Ti5Cu7 (P-3m1) by DFT-r2SCAN => magnetic moment 0.26 μ_B/atom